First-principles data

According to optB88-vdW//rev-vdW-DF2, the reaction AlH3(N(CH3)3)* → AlH3* + N(CH3)3* on Ru(0001) precovered with 13.8 Al per nm² (1.02 nm² cell) (remark: the same calculation in rev-vdW-DF2 missed its lab check on clean surfaces' barriers; an adsorbed state may be short-lived; the surface itself rearranges; no saddle, as the path falls straight to the products) has an energy of the highest point on the proposed path relative to the adsorbed reactant of 0.13 eV.
At the rev-vdW-DF2 level, Si2H6* dissociation to SiH3SiH2* + H* on Cl/Mo(110) with 8.9 Cl atoms/nm² (1.12 nm² cell) (remark: this method missed its lab check on clean surfaces' barriers; an adsorbed state may be short-lived; the layer rearranges into a higher form than its reference, and a lower one may exist; the barrier may be far too high, as the top wasn't joined to the reactant; getting through the layer probably has a higher barrier; no saddle, as the path falls straight to the products) shows an energy of the highest point on the proposed path relative to the adsorbed reactant of 0.57 eV.
At the optB88-vdW//rev-vdW-DF2 level, the reaction Al(CH3CH(CH2)CH3)3* → Al(CH3CH(CH2)CH3)2* + CH3CH(CH2)CH3* on Al-terminated θ-CuAl2(001) precovered with 2.7 CH3CH(CH2)CH3 per nm² (1.83 nm² cell) (remark: the same calculation in rev-vdW-DF2 missed its lab check on clean surfaces' barriers; the layer rearranges into a higher form than its reference, and a lower one may exist; it may split as it lands; the search may have missed a lower arrangement of the layer; no saddle, as the path falls straight to the products) shows an energy of the highest point on the proposed path relative to the adsorbed reactant of 0.20 eV.
At the r2SCAN+rVV10//rev-vdW-DF2 level, the reaction Mo(N(CH3)2)2* → Mo(N(CH3)2)* + N(CH3)2* on Si-terminated tetragonal MoSi2(112) (remark: the same calculation in rev-vdW-DF2 missed its lab check; no saddle was found on the path) shows an energy of the highest point on the proposed path relative to the adsorbed reactant of 0.98 eV.
According to RPBE//rev-vdW-DF2, the reaction Co(CO)4* → Co(CO)3* + CO* on Al/Co-terminated CoAl(110) (remark: it probably has a faster way to split; no saddle, as the path falls straight to the products) has an energy of the highest point on the proposed path relative to the adsorbed reactant of 0.09 eV and an apparent activation energy along the proposed path, relative to the reactant in the gas phase of -2.32 eV.
At the r2SCAN+rVV10//rev-vdW-DF2 level, the reaction Al(CH3)Cl* → AlCl* + CH3* on Al/Ir-terminated IrAl(110) (remark: the same calculation in rev-vdW-DF2 missed its lab check; no saddle was found on the path) shows an energy of the highest point on the proposed path relative to the adsorbed reactant of 0.21 eV.
At the RPBE//rev-vdW-DF2 level, the elementary step SiH2Br* + * → SiH2* + Br* on NbSi2(10-12) with Si termination (remark: no saddle, as the path falls straight to the products) shows an energy of the highest point on the proposed path relative to the adsorbed reactant of 0.24 eV.
According to r2SCAN+rVV10//rev-vdW-DF2, the reaction Ta(N(CH3)2)4(NH)* → Ta(N(CH3)2)3(NH)* + N(CH3)2* on N-terminated ε-TaN(10-11) (remark: the same calculation in rev-vdW-DF2 missed its lab check; no saddle, as the path falls straight to the products) has an energy of the highest point on the proposed path relative to the adsorbed reactant of 0.37 eV.
At the optB88-vdW//rev-vdW-DF2 level, the elementary step Al(N(CH3)2)2I* → Al(N(CH3)2)2* + I* over the Al–Sc-terminated (111) surface of Al3Sc (remark: the same calculation in rev-vdW-DF2 missed its lab check; no saddle, as the path falls straight to the products) shows an energy of the highest point on the proposed path relative to the adsorbed reactant of 0.06 eV and an apparent activation energy along the proposed path, relative to the reactant in the gas phase of -2.23 eV.
At the optB88-vdW//rev-vdW-DF2 level, the elementary step TiBr3* + * → TiBr2* + Br* on Al3Ti(110) with Al termination (remark: the same calculation in rev-vdW-DF2 missed its lab check; the program warned about an electronic state; no saddle was found on the path) shows an energy of the highest point on the proposed path relative to the adsorbed reactant of 0.26 eV.
According to optB88-vdW//rev-vdW-DF2, SiCl3* dissociation to SiCl2* + Cl* on Si-terminated RhSi(011), a MnP-type structure indexed with b < a < c (remark: the same calculation in rev-vdW-DF2 missed its lab check; no saddle, as the path falls straight to the products; the top lies below the separated reactants or products) has an energy of the highest point on the proposed path relative to the adsorbed reactant of -0.03 eV.
According to RPBE//rev-vdW-DF2, the reaction TaCp(CO)3* → Ta(CO)3* + (Cp)* on Si-terminated TaSi2(10-12) (remark: the surface itself rearranges; the barrier may be far too high, as the path may not begin at the reactant's lowest pose; no saddle was found on the path) has an energy of the highest point on the proposed path relative to the adsorbed reactant of 1.57 eV.
At the RPBE//rev-vdW-DF2 level, SiH4* dissociation to SiH3* and H* on N(CH3)2-precovered (3.7 nm⁻²), Si-terminated C54-TiSi2(111) (1.36 nm² cell) (remark: an adsorbed state may be short-lived; it may split as it lands; the barrier may be far too high, as the top wasn't joined to the reactant; no saddle, as the path falls straight to the products; the reactant is unbound in this method, so this means little) shows an energy of the highest point on the proposed path relative to the adsorbed reactant of 1.14 eV.
According to r2SCAN+rVV10//rev-vdW-DF2, the reaction Al(EtCp)(CH3)2* → Al(CH3)2* + (EtCp)* on Al/Ni-terminated NiAl(110) (remark: the same calculation in rev-vdW-DF2 missed its lab check; no saddle was found on the path) has an energy of the highest point on the proposed path relative to the adsorbed reactant of 0.00 eV and an apparent activation energy along the proposed path, relative to the reactant in the gas phase of -1.60 eV.
According to rev-vdW-DF2, the cleavage of adsorbed SiC(CH3)(NCH3)2 into a surface-bound N,N'-dimethylacetamidinate ligand and one silicon adatom on Ir(111) (Me-amd: N,N'-dimethylacetamidinate) (remark: this method missed its lab check; no saddle was found on the path) has an energy of the highest point on the proposed path relative to the adsorbed reactant of 0.00 eV.
At the RPBE//rev-vdW-DF2 level, the reaction Co(CO)4* → Co(CO)3* + CO* on Si-terminated CoSi2(111) precovered with 3.6 CO per nm² (1.12 nm² cell) (remark: the barrier may be far too high, as the top wasn't joined to the reactant; no saddle, as the path falls straight to the products) shows an energy of the highest point on the proposed path relative to the adsorbed reactant of 0.46 eV and an apparent activation energy along the proposed path, relative to the reactant in the gas phase of 0.24 eV.
According to rev-vdW-DF2, the reaction SiH3OH* → SiH2OH* + H* on Si-terminated Mo3Si(110) (remark: this method missed its lab check; no saddle was found on the path) has an energy of the highest point on the proposed path relative to the adsorbed reactant of 0.20 eV and an apparent activation energy along the proposed path, relative to the reactant in the gas phase of -1.37 eV.
At the RPBE//rev-vdW-DF2 level, the reaction MoO2(NH)Cl2* → MoO2(HCl)NCl* on Mo/N-terminated β-Mo2N(001) (remark: no saddle was found on the path; the top lies below the separated reactants or products) shows an energy of the highest point on the proposed path relative to the adsorbed reactant of 1.16 eV.
According to optB88-vdW//rev-vdW-DF2, the reaction Hf(HN(CH3)2)(NH2)* → Hf(NH2)* + HN(CH3)2* on Hf/N-terminated HfN(100) (remark: the same calculation in rev-vdW-DF2 missed its lab check; the program warned about an electronic state; no saddle, as the path falls straight to the products) has an energy of the highest point on the proposed path relative to the adsorbed reactant of 0.70 eV.
At the r2SCAN+rVV10//rev-vdW-DF2 level, the reaction HCl* → Cl* + H* on Al-terminated RuAl(100) (remark: the same calculation in rev-vdW-DF2 missed its lab check; no saddle was found on the path) shows an energy of the highest point on the proposed path relative to the adsorbed reactant of 0.15 eV and an apparent activation energy along the proposed path, relative to the reactant in the gas phase of -0.15 eV.
At the optB88-vdW//rev-vdW-DF2 level, the step Co(CH3NC(CH3)NCH2)L* → CoL* + CH3NC(CH3)NCH2* (L = N,N'-dimethylacetamidinate) on Co/Si-terminated CoSi(100) (Me-amd: N,N'-dimethylacetamidinate) (remark: the same calculation in rev-vdW-DF2 missed its lab check; no saddle, and the path may rise further) shows an energy of the highest point on the proposed path relative to the adsorbed reactant of 0.37 eV.
According to RPBE//rev-vdW-DF2, the reaction RhO(hfac)* → Rh(hfac)* + O* on Rh(211) (hfac: hexafluoroacetylacetonate) (remark: the barrier may be far too high, as the path may not begin at the reactant's lowest pose; no saddle was found on the path) has an energy of the highest point on the proposed path relative to the adsorbed reactant of 0.40 eV.
According to RPBE//rev-vdW-DF2, the dissociation of adsorbed Al(C2H5)Cl into adsorbed AlCl and C2H5 on the Al-terminated Al3Ta(110) surface (remark: no saddle, and the path may rise further) has an energy of the highest point on the proposed path relative to the adsorbed reactant of 0.59 eV.
At the r2SCAN+rVV10//rev-vdW-DF2 level, the reaction WO(CH3)Cl3* → WOCl3* + CH3* on W(110) (remark: the same calculation in rev-vdW-DF2 missed its lab check; no saddle, as the path falls straight to the products; further bonds break past the saddle) shows an energy of the highest point on the proposed path relative to the adsorbed reactant of 0.11 eV.
According to rev-vdW-DF2, SiBr2CH3* → SiBrCH3* + Br* on the Si-terminated tetragonal WSi2(112) surface (remark: this method missed its lab check; no saddle, as the path falls straight to the products) has an energy of the highest point on the proposed path relative to the adsorbed reactant of 0.36 eV.
At the rev-vdW-DF2 level, the reaction HI* → H* + I* on Co(0001) (remark: this method missed its lab check; no saddle was found on the path) shows an energy of the highest point on the proposed path relative to the adsorbed reactant of 0.05 eV and an apparent activation energy along the proposed path, relative to the reactant in the gas phase of -0.55 eV.